Formula	Case	Functional	Remark	Ga 2p XPS binding energy shift vs. the mean over Ga atoms in the defect-free film [eV]
a-InGaZnO₄ cooled at a rate of 3 × 10¹² K/s	Ga atom (with a share of the trapped electrons; neighbours O at 1.87, 1.87 and 1.98 Å; nearest metal In at 2.60 Å; 1.51 Å from the defect) at an O vacancy holding one H (charge -1; as H on metal; the missing O was bonded to 2 In and 1 Ga; nearest metals Ga at 1.5 Å, In at 1.8 Å, In at 2.3 Å, Zn at 3.1 Å and Zn at 3.2 Å)	r²SCAN ΔSCF	not checked against measurements; a learned potential made the glass; it may ionize in a larger cell; metals trap two of the electrons, and in HSE06 such forms are almost never as stable as charge +1; without the cell's charged background, about 0.2 eV higher per unit of positive charge	-0.56